First-principles data

Task: estimate the r2SCAN result for Al replacing Si at a (110) twin boundary in NiSi (MnP-type) (areal solute density 2.94 atoms/nm²).
Answer: shortest Al-Ni distance 2.39 Å, shortest Al-Si distance 2.52 Å, Bader charge of the Al solute 2.02 e and expansion normal to the boundary, relative to the clean one 0.00 Å